Computed values

Calculations on the neutral tungsten vacancy (site 2 of 2) in tungsten mononitride in P63/mmc, hexagonal (32-atom supercell, W-rich conditions) with DFT-r2SCAN yield an energy of formation of -1.61 eV.
With vdW-DF-cx, we obtain for neutral interstitial lithium in rhombohedral graphite (carbon) (32-atom supercell at -0.75% equibiaxial strain parallel to (0001), pure elements as reservoirs) (remark: doubtful: it includes the strain energy of another functional's geometry) an energy of formation of 0.05 eV.
Calculations on neutral interstitial oxygen in rock salt vanadium(IV) carbide in Fm-3m, cubic (32-atom supercell, C-rich conditions) with DFT-PBEsol yield an energy of formation of 2.55 eV.
Calculations on a neutral S vacancy (site 1 of 2) in Zn6S2Se3Te in P3m1 (36-atom cell, from the pure elements) with DFT-PBE (remark: doubtful: it includes the strain energy of another functional's geometry) yield an energy of formation of 3.22 eV.